ωB97M-V/SMD//B3LYP-D4 with 12 explicit outer waters predicts that the ligand exchange reaction [Pd(H2O)4]²⁺ + C3H4N2 → [Pd(C3H4N2)(H2O)3]²⁺ + H2O in water (ligand, in any protonation state: imidazole) (remark: this method missed its lab check; the method's mean absolute error on like measurements is 1.8 log units; a structure keeps a stray imaginary mode) has a log10 of the stability constant at 25 °C of 11.6 and a standard-state reaction Gibbs free energy (25 °C) of -66.5 kJ/mol.

ωB97M-V/C-PCM//B3LYP-D4 gives the aqueous oxidation of the Si-Si bond of SiH(SiH3)2-SiH3 (a cluster model of silicon) by H2O2 with F⁻ (nonconcerted oxidation, 3 additional explicit H₂O, 1 M preformed etchant complex) (remark: this method missed its lab check) a free energy of the pre-reaction complex with respect to the isolated reactants at 25 °C of 28.7 kJ/mol, a G_rel (intermediate, scissile bond intact, 25 °C, zero at separated reactants) of 69.6 kJ/mol, a relative Gibbs energy of TS2 at 25 °C (forming Si-O, breaking Si-Si and O-O, transferring H, separated reactants = 0) of 104.9 kJ/mol and a free energy of the product complex with respect to the isolated reactants at 25 °C of -455.3 kJ/mol.

HISS + transition-state theory with a kT/h prefactor predicts that a Si DB with three O nearest neighbours near the Si(001)/SiO2 interface (model #2) (2.6 Å into the amorphous SiO2 from interface 1, total charge 0, reaction: Si• + HF → Si-F + H) (remark: one path at one site in one model; the released atom ends up bonded, not free; may include a change elsewhere in the stack; the reactants have a lower arrangement; not checked against measurements) has a base-10 logarithm of the zero-point-corrected forward rate in s⁻¹ at 125 °C of 7.7 and a base-10 logarithm of the zero-point-corrected forward rate in s⁻¹ at 400 °C of 10.0.

DFT-PBEsol predicts that silver as a solute on the (111) face of cubic nickel (space group Fm-3m) (surface: unreconstructed (557), step type: A, terrace width: 12.0 Å, step length per Ag: 7.3 Å, substitution site: mid-terrace Ni (top layer)) has a z − z(unrelaxed terrace) of 0.43 Å and a minimum Ag-Ni distance of 2.54 Å.

DD-PBE0 predicts that one added water molecule (whole or as two hydroxyls) in amorphous In-Ga oxide (In:Ga = 2:1) (at a site beside a void where it rests at charge 0 as two hydroxyls, with O bonded to Ga at 1.91 Å, In at 2.25 Å, and O bonded to In at 2.09 Å, In at 2.13 Å, Fermi level at the conduction band minimum, against water vapour) (remark: a learned potential made the glass; not checked against measurements, and a related check on crystals missed; without dispersion; one site in one model) has an energy of formation for charge state 0 of -0.99 eV.

transition-state theory on RPBE with r2SCAN+rVV10's prefactor gives a lone Mo adatom on the Pt-alloyed Cu(100) surface, with Pt in 25% of top-layer sites (remark: not checked against measurements; functionals disagree on its spin; the added element's arrangement is assumed; the prefactor is assumed, and may be tenfold off) a per-path rate constant for adatom exchange with a surface atom at 25 °C of 320 s⁻¹, a per-path rate constant for adatom exchange with a surface atom at 100 °C of 32000 s⁻¹, a per-path rate constant for adatom exchange with a surface atom at 250 °C of 6.1e+06 s⁻¹ and a per-path rate constant for adatom exchange with a surface atom at 400 °C of 1.1e+08 s⁻¹.

DFT-r2SCAN gives B-substituted Al0.75Sc0.25N in the rocksalt structure (B cation-site fraction 8.33%) (fully relaxed Al32Sc12B4N48 supercell, one special quasi-random structure) (remark: the same calculation in r2SCAN+rVV10 missed its lab check) an energy relative to the wurtzite phase of 215.9 meV per formula unit.

r2SCAN+rVV10 predicts that 2,2,6,6-tetramethyl-3,5-heptanedione (enol) adsorbed on β-Si3N4(0001) with 6.0 NH2 and 6.0 NH per nm² (molecularly adsorbed at 0.67 per nm²) has an E_def,surf of 0.02 eV, an adsorbate distortion energy of 0.01 eV, an adsorbate-surface interaction energy E_int at the adsorbed geometry of -0.75 eV and a dispersion component of the adsorption energy from the nonlocal correlation functional of -0.49 eV.

DFT-HSE06 gives Pca21-phase ZrO2 doped with 12.5% La and 6.25% Ti (cation-site basis) and containing 3.12% compensating O vacancies (O-site basis) (fully relaxed Zr26La4Ti2O62 supercell, one special quasi-random structure) (remark: not checked against measurements; the polar phase is strongly distorted) a theoretical VBM–CBM gap (counting any defect levels) of 4.6 eV.

r2SCAN on r2SCAN+rVV10 geometries gives one NO molecule in non-crystalline Si4O5N2 (one cell's permeation bottleneck, inside a 8 Si/3 N/5 O ring, center 1.97 Å from the nearest original glass atom position, tightest contact 2.41 Å from O to O) (remark: not checked against measurements; a learned potential made the glass; the search can miss sites where the gas takes an electron or reacts) an activation energy of permeability (peak of the lowest-barrier path across the glass, gas-phase reference) of 1.01 eV.

transition-state theory on ωB97M-V//r2SCAN+rVV10 predicts that the etch step (*O)3Si(OH) + HF(g) → (*O)2SiF(OH) + *OH (HF breaking the Si-O back bond, with a neighbouring group of the surface as the proton's relay) on hydroxylated low-cristobalite SiO2(101) with 4.9 non-geminal silanols per nm² (surface area of 1.63 nm² per cell) (remark: r2SCAN+rVV10 missed its lab check on barriers; a lower path may exist) has a log10 of the pseudo-first-order rate constant in s⁻¹ per free site, from the gas at 1 Torr and 25 °C of -24.2, a log10 of the pseudo-first-order rate constant in s⁻¹ per free site, from the gas at 1 Torr and 250 °C of -13.0, a log10 of the pseudo-first-order rate constant in s⁻¹ per free site, from the gas at 1 Torr and 600 °C of -7.1, a log10 of the first-order rate constant in s⁻¹ for reaction of the adsorbed reactant at 25 °C of -23.7, a log10 of the first-order rate constant in s⁻¹ for reaction of the adsorbed reactant at 250 °C of -8.4 and a log10 of the first-order rate constant in s⁻¹ for reaction of the adsorbed reactant at 600 °C of -0.3.

r2SCAN + T-matrix and Boltzmann transport gives S on P's site in zinc-blende BP (space group F-43m) (charge +1, no free-carrier scattering, 1e20 defects/cm³) (remark: this method missed its lab check on dopants that give free carriers) an average phonon-defect relaxation rate 1/τ at 1.5 THz, force-constant change only of 0.0021 ns⁻¹, an average phonon-defect relaxation rate 1/τ at 2 THz, force-constant change only of 0.0065 ns⁻¹, an average phonon-defect relaxation rate 1/τ at 3 THz, force-constant change only of 0.033 ns⁻¹, an average phonon-defect relaxation rate 1/τ at 4 THz, force-constant change only of 0.11 ns⁻¹, an average phonon-defect relaxation rate 1/τ at 6 THz, force-constant change only of 0.62 ns⁻¹ and an average phonon-defect relaxation rate 1/τ at 8 THz, force-constant change only of 2.9 ns⁻¹.

rev-vdW-DF2//r2SCAN+rVV10 gives the reaction O-SiMe3* + TiCl4 → O-TiCl3* + SiMe3Cl (inhibitor's displacement; following O-H* + SiMe3(NMe2) → O-SiMe3* + HNMe2; the grafted Si is bonded to one O of the surface) on α-phase Al2O3(0001) surface after hydroxylation, with an areal density of bridging OH of 15.3 nm⁻² (A = 1.37 nm² per surface cell) (remark: not checked against measurements; other bonds change too) an overall reaction energy, from separated reactants to separated products of 0.37 eV, a reaction energy from separated reactants to adsorbed products, before desorption of -0.24 eV and a desorption energy E_des (gaseous product) of 0.61 eV.

PBE0-D3(BJ)//ωB97X-D3(BJ) predicts that the gas-phase dissociative ionization e⁻ + SiMe(NMe2)2 → Si(NMe2)2 + CH3⁺ + 2 e⁻ (remark: not checked against measurements) has an Eth (thermochemical, 0 K) of 11.86 eV.

r2SCAN on r2SCAN+rVV10 geometries predicts that a surface Hf atom (bonded to 6 O, and to Cl of the adsorbate; 1.8 Å below the adsorbate-free surface's top heavy atom; one of 3 alike) beside reacted ZrCl4 (split into Cl3Zr (on Hf and O) and Cl (on Hf)) on surface-hydroxylated m-HfO2(-111) (2.3 OH_t and 2.3 OH_br per nm²) (surface coverage 0.76 nm⁻²) (remark: other products may be lower) has a net Bader charge of the hafnium atom in the ground state of 2.60 e, a Bader atomic charge q(Hf) in the core-hole final state, hole charge counted of 2.73 e and a max–min spread in initial-state Hf 4f7/2 chemical shifts among like atoms of 0.15 eV.

ωB97M-V//r2SCAN+rVV10 predicts that the reaction O-H* + Ru(tmm)(CO)3 → O-Ru(CO)3(tmm·H)* (Ru(tmm)(CO)3 = tricarbonyl(trimethylenemethane)ruthenium) at a full inhibitor layer of butanal (bound by butanal + H* → C4H9O*; 3.0 per nm²) on hydroxylated monoclinic ZrO2(-111) facet bearing 4.5 bridging OH groups per square nanometer (A = 1.33 nm² per cell) (remark: not checked against measurements; from a constrained structure, not a true saddle; the true top may be higher) has a transition-state energy relative to the separated reactants of 1.09 eV, an Ea from the adsorbed state of 1.76 eV and a change in transition-state energy due to the inhibitor (inhibited − uninhibited, most favorable site on each) of 0.64 eV.

LAK on r2SCAN geometries gives an O atom (bonded to 1 In, 1 Ga and 2 Zn; 3.25 Å from the defect) at an O vacancy (charge 0; the missing O was bonded to 1 In, 1 Ga and 2 Zn; nearest metals Ga at 1.5 Å, Zn at 1.8 Å, In at 2.3 Å, Zn at 2.6 Å and Ga at 3.4 Å) in amorphous InGaZnO4 (cooled at 270 K/ps) (remark: such values missed their lab check; a learned potential made the glass; the structure isn't a minimum in HSE06; includes a lasting rearrangement of the glass) a ¹⁷O quadrupolar coupling constant C_Q of 3.07 MHz.

transition-state theory on rev-vdW-DF2//r2SCAN+rVV10 gives MoF6 adsorbed on Ru(0001)-(2×2)-O (0.25 ML, hcp sites) (A = 1.01 nm² per cell) (remark: not checked against measurements) an Arrhenius Ea for molecular desorption at 250 °C of 0.57 eV, a common logarithm of k_des in s⁻¹ for the molecularly adsorbed species leaving intact at 150 °C of 10.0, a common logarithm of k_des in s⁻¹ for the molecularly adsorbed species leaving intact at 250 °C of 11.3, a common logarithm of k_des in s⁻¹ for the molecularly adsorbed species leaving intact at 350 °C of 12.1 and a common logarithm of k_des in s⁻¹ for the molecularly adsorbed species leaving intact at 450 °C of 12.7.

LAK + Boltzmann transport with a constant mean free path predicts that orthorhombic SrAu3Al2 (space group Pnma) (r2SCAN-relaxed structure, b < c < a) (remark: the same calculation in r2SCAN missed its lab check; a component's sign depends on the scattering that is assumed) has an ordinary low-field Hall coefficient RH for B ∥ a at 295 K (negative for electrons) of -0.423 ×10⁻¹⁰ m³/C, an ordinary RH (B ∥ b, B → 0, 295 K) of -4.44 ×10⁻¹⁰ m³/C, a low-field ordinary Hall coeff. (295 K, B ∥ c, n-type negative) of -5.64 ×10⁻¹⁰ m³/C and an orientation-averaged normal Hall coefficient at 295 K (low field, negative for n-type conduction) of -3.50 ×10⁻¹⁰ m³/C.

scalar-relativistic r2SCAN gives a pair of neutral N and Hf atoms in vacuum (energetically lowest electronic state obtained) an energy gap between the two lowest electronic configurations found at 0.2 Å of 0.13 eV, an energy gap between the two lowest electronic configurations found at 0.25 Å of 1 eV, an energy gap between the two lowest electronic configurations found at 0.4 Å of 0.87 eV, an energy gap between the two lowest electronic configurations found at 0.45 Å of 0.19 eV, an energy gap between the two lowest electronic configurations found at 0.5 Å of 0.89 eV and an energy gap between the two lowest electronic configurations found at 0.7 Å of 0.87 eV.

rev-vdW-DF2 gives rock-salt HfC (space group Fm-3m) a highest phonon wavenumber, LO-TO splitting not included of 712 1/cm, a zero-point energy of 0.067 eV per atom and a molar vibrational entropy at 298 K (per mole of formula units) of 40.2 J/(mol K).

rev-vdW-DF2 gives Al(CH3CH(CH2)CH3)2Cl* → Al(CH3CH(CH2)CH3)Cl* + CH3CH(CH2)CH3* on the Al-terminated Al3Ti(110) surface (remark: the saddle has no imaginary mode on a rigid slab) a d(Al–C) at the transition state for the bond being cleaved of 2.33 Å, a q_Bader(ads) at the TS of -1.00 e and a ZPE correction to the forward barrier of 0.01 eV.

LAK + Landauer transport gives the superlattice intrinsic stacking fault on (1 1 1) with displacement vector 1/3[-1 -1 2] in L12 Al3Li (remark: the same calculation in r2SCAN missed its lab check on pure metals' clean boundaries) an areal resistance of 0.361 fΩ m², a R̄ of 24.1 % and a Landauer conductance per unit area of 0.6675 ×10¹⁵ S/m².

RPBE//rev-vdW-DF2 gives SiIN(C(CH3)(NCH(CH3)2))(CH(CH3)2) adsorbed on Ni-terminated δ-Ni2Si(100) (axes b < a < c) (remark: the same calculation in rev-vdW-DF2 missed its lab check) an E_f vs. CH4(g), NH3(g), SiH4(g), HI(g) and H2(g) of 6.82 eV.